Calculated properties

compound	symmetry	case	functional	remark	result
gas-phase reaction of SiH(N(CH3)2)3 and BH3 yielding SiH2(N(CH3)2)2 and BH2N(CH3)2	-	-	transition-state theory with Eckart tunneling on PW6B95-D3(BJ)//ωB97X-D3(BJ)	not checked against measurements; overstated, as the saddle lies below the reactants	log10 rate constant (cm3 molecule-1 s-1, 100 °C, high-P limit) -9.2; log10 rate constant (cm3 molecule-1 s-1, 200 °C, high-P limit) -9.4; log10 rate constant (cm3 molecule-1 s-1, 300 °C, high-P limit) -9.9; log10 rate constant (cm3 molecule-1 s-1, 400 °C, high-P limit) -10.5
Zr	P6_3/mmc	decohesion between adjacent (0001) planes, cleaved between atomic layers spaced 2.58 Å apart	r2SCAN+rVV10 on r2SCAN geometries	not checked against measurements; r2SCAN probably overstates the clean faces' magnetism	relaxed work of separation W_sep in the 1×1 surface cell (both surfaces combined) 3.79 J/m2; rigid W_sep (both faces together, unrelaxed) 3.90 J/m2; ideal cleavage strength (rigid separation, estimated at the opening where the r2SCAN stress peaks) 19.2 GPa
HCOOH* → COOH* + H* on Rh(111) with 2.5 nm⁻² of preadsorbed N,N'-dimethylacetamidinate	-	1.57 nm² cell, Me-amd: N,N'-dimethylacetamidinate	rev-vdW-DF2	this method missed its lab check on clean surfaces' barriers; the barrier may be too high, as the path starts above the reactants' lowest state; the clean surface's value is doubtful; the clean surface's cell may differ in width	change in transition-state energy from the clean surface, with both energies relative to the gas -0.20 eV
MoS2	P6_3/mmc	polytype 2H, shear plane (0001), shear direction [1-100], other σij = 0	r2SCAN+rVV10	-	stored elastic energy under 5.7% shear deformation 2.3 meV per atom; stored elastic energy under 6.1% shear deformation 2.6 meV per atom; stored elastic energy under 7% shear deformation 3.1 meV per atom
4H-SiC	P63mc	P on C's site next to vanadium (V, which isn't a vacancy) on Si's site, 4H polytype, charge 0, spin 1, on the quasi-cubic site of C and the quasi-cubic site of Si, about C3v symmetry, nucleus: V with 4 C at 1.99 to 2.47 Å and 1 P at 2.28 Å, part of the defect and with the most spin	PBEsol on HSE06 geometries	transition-metal guests' couplings missed their lab check; the orbital term is left out, and may be large	⁵¹V isotropic HFCC -67.5 MHz; ⁵¹V anisotropic hyperfine coupling constant b (A∥ = A_iso + 2b) 33.6 MHz
single Sb_Si substitution 4.5 Å below the Si-terminated (10-11) surface of hexagonal MoSi2	-	-	BEEF-vdW on rescaled rev-vdW-DF2 geometries	the same calculation in rev-vdW-DF2 missed its lab check on pure metals	substitutional impurity formation energy (μ_Sb set by gaseous SbH3 minus 3/2 H2, μ_Si by bulk solid Si) 0.88 eV
m-ZrO2	-	defect pair of substitutional niobium on the zirconium site and substitutional magnesium on the zirconium site (Nb(Zr)–Mg(Zr)), defect charge of -1	r2SCAN	such values missed their lab check	initial-state ΔEB(O 1s) w.r.t. perfect crystal (one atom at r = 4.1 Å from defect center, higher-valued of 2 site types at this r) -0.14 eV
wurtzite ZnO	P6_3mc	substitutional gold on the zinc site (Au(Zn)), total spin moment of 0 μB in the +1 charge state and 1 μB in the 0 charge state	HSE06	-	configuration-coordinate difference ΔQ between the q = +1 and q = 0 equilibrium geometries 6.85 amu^½ Å; max. atomic displacement, +1/0 0.90 angstrom
N in place of O at the 180° domain wall on (010) in polar orthorhombic (Pca21) HfO2	-	with the tetragonal pattern reversed and the polar layers in register, which is locally Pbca, at -2% biaxial strain across the polar axis, charge -1, defect at (0.25, 0.75, 0.25) of the non-polar parent's cell, 3-fold O site, one defect per 52 Å² of wall, wall moving with oxygen crossing the cation plane	PBEsol on r2SCAN+rVV10 geometries	not checked against measurements	domain-wall propagation barrier in the absence of the defect, at equal wall area 0.724 eV
cleavage of the Ge–O bond by H3PO4 in water for the Ge(OH)3-OSiH3 cluster model of oxidized SiGe	-	microsolvated by 4 extra waters, 1 mol/L etchant, associative route	LC-ωPBE-D3(BJ)/SMD//B3LYP-D4	this method missed its lab check	free energy of the pre-reaction complex with respect to the isolated reactants at 25 °C 25.4 kJ mol⁻¹; Gibbs free energy change at 25 °C from the separated reactants to transition state 1 (Ge-O bond-forming step) 42.5 kJ mol⁻¹; Gibbs free energy of the first intermediate (adduct) relative to the separated reactants at 25 °C 25.6 kJ mol⁻¹; Gibbs free energy of the second transition state (H transfer) relative to the separated reactants at 25 °C 40.1 kJ mol⁻¹; G_rel of intermediate 2 (adduct, 25 °C, reference: reactants at infinite separation) 46.3 kJ mol⁻¹; Gibbs free energy of TS3 (Ge-O bond cleavage) relative to the separated reactants at 25 °C 49.2 kJ mol⁻¹
(111) face of silicon with F at a coverage of 2.6 nm⁻² substituting for Cl in an original termination of one Cl per outermost atom	-	recoil ejection of SiF from the surface, 7.731 eV center-of-mass recoil of SiF along the outward normal, with its Si atom 2.06 Å below the highest atom and 3 Si-Si bonds to the substrate, cell area 1.15 nm², T = 0 K, one trajectory	r2SCAN molecular dynamics	-	vertical displacement of SiF at 9.38 fs 0.52 angstrom; vertical displacement of SiF at 19.9 fs 1.03 angstrom; vertical displacement of SiF at 33.34 fs 1.54 angstrom; vertical displacement of SiF at 49.5 fs 2.03 angstrom; vertical displacement of SiF at 67.37 fs 2.52 angstrom; vertical displacement of SiF at 86.85 fs 3.00 angstrom
substitutional Rh on the Ti site in amorphous Ti47N33O20	-	mean across local environments, one per site	RPBE on r2SCAN geometries	not checked against measurements; a learned potential made the glass; some hops don't start from their lowest state; sites were chosen for an easy hop of the host's atom	dopant–vacancy pair binding energy, adjacent Ti vacancy, positive if attractive -0.29 eV; vacancy-assisted diffusion activation energy measured from the Ti self-diffusion value (difference of migration barriers, less the binding to the vacancy) -0.18 eV
clean (110) surface of tungsten	-	surface W atom (bonded to 10 W, and to 2 C of the adsorbate; level with the adsorbate-free surface's top heavy atom; one of 2 alike) beside intact adsorbed RuCp2, at a coverage of 0.88/nm²	r2SCAN ΔSCF on r2SCAN+rVV10 geometries	its lab check passed, but had no case like this; partly dissociated, with a bond stretched by over 18%	binding energy of the W 4f7/2 photoemission line (zero at the Fermi level, calibrated using one measured line) 31.07 eV; EB(W 4f7/2) − EB(substrate W 4f7/2) -0.32 eV; initial-state term of ΔEB(W 4f7/2) relative to the substrate line -0.24 eV; ΔBE_final(W 4f7/2) vs. substrate peak -0.08 eV
α-cristobalite SiO2(101) surface with 4.9 single silanol groups per nm²	-	band of the bend of OH bonded to Si (the lower in wavenumber of 2 such; one mode per cell) at the reacting site after the step O-H* + SiMe2(NMe2)2 → O-SiMe2(NMe2)* + HNMe2, 1.6 nm² surface cell	rev-vdW-DF2	not checked against measurements; the product may have lower forms	IR band intensity per simulation cell (electric field along the surface normal) 1.5 km/mol
InGaZnO4	-	recoil event initiated on the oxygen sublattice, layered, Ga/Zn-ordered structure, axes b < a < c, bonded to 3 In and 1 Zn, 182-atom cell at 0 K, kicked along [-0.74 1 -0.52], 51° from pointing at a bonded neighbour, on a line that passes 0.7 Å from the Ga atom 3.8 Å ahead, one trajectory after a recoil of 17.2 eV	r2SCAN molecular dynamics	may be off, as a trajectory didn't conserve energy well; may depend on the k-points and the cell's size	potential energy relative to the perfect crystal at 28.66 fs 10.71 eV; potential energy relative to the perfect crystal at 42.84 fs 11.79 eV; potential energy relative to the perfect crystal at 62.71 fs 11.25 eV; potential energy relative to the perfect crystal at 93.98 fs 11.79 eV; potential energy relative to the perfect crystal at 140.2 fs 11.25 eV; potential energy relative to the perfect crystal at 210.94 fs 10.35 eV
amorphous 4:1:1 indium-gallium-zinc oxide	-	O atom (bonded to 4 In; 2.68 Å from the defect) at an O vacancy (charge 0; the missing O was bonded to 4 In; nearest metals In at 2.0 Å, In at 2.1 Å, In at 2.5 Å, In at 2.7 Å and Ga at 3.4 Å)	LAK on r2SCAN geometries	such values missed their lab check; a learned potential made the glass	¹⁷O quadrupolar coupling constant C_Q -3.11 MHz